First-principles data

A silver-on-germanium substitution (Ag<sub>Ge</sub>) in rutile GeO<sub>2</sub> (charge -1, spin 1, about D2h symmetry, nucleus: Ge with 6 O at 1.82 to 1.93 Å, 2.91 Å from the atom with the most spin, mean of 2 alike) was studied in PBEsol on HSE06 geometries, where its C<sub>Q</sub>(⁷³Ge) equals -27.0 MHz and its atomic spin population (Voronoi partitioning) equals 0.000 electrons.
An oxygen interstitial adjacent to a germanium-on-lanthanum substitution (O<sub>i</sub>–Ge<sub>La</sub>) in hexagonal La<sub>2</sub>O<sub>3</sub> (charge 0, spin 1/2, about C1 symmetry, nucleus: Ge with 4 O at 1.76 to 1.78 Å, part of the defect, 3.1 Å from the atom with the most spin) was studied in PBEsol on HSE06 geometries (remark: this charge is never the stable one), where its C<sub>Q</sub>(⁷³Ge) equals -10.2 MHz and its atomic spin population (Voronoi partitioning) equals -0.001 electrons.
A magnesium-on-zirconium substitution adjacent to a germanium-on-zirconium substitution (Mg<sub>Zr</sub>–Ge<sub>Zr</sub>) in m-ZrO<sub>2</sub> (charge -1, spin 1/2, about C1 symmetry, nucleus: Ge with 6 O at 1.85 to 2.04 Å, part of the defect, 1.85 Å from the atom with the most spin) was studied in r²SCAN on HSE06 geometries (remark: this charge is never the stable one), where its C<sub>Q</sub>(⁷³Ge) equals 9.47 MHz and its atomic spin population (Voronoi partitioning) equals -0.006 electrons.
A magnesium-on-aluminum substitution adjacent to a germanium-on-aluminum substitution (Mg<sub>Al</sub>–Ge<sub>Al</sub>) in AlN (charge +1, spin 1/2, about Cs symmetry, nucleus: Ge with 4 N at 1.85 to 1.88 Å, part of the defect, 4.95 Å from the atom with the most spin) was studied in HSE06, where its C<sub>Q</sub>(⁷³Ge) equals 5.67 MHz, its EFG asymmetry parameter η equals 0.36, its atomic spin population (Voronoi partitioning) equals 0.001 electrons and its net p-electron spin within the atom's projector augmented-wave sphere equals 0.001 electrons.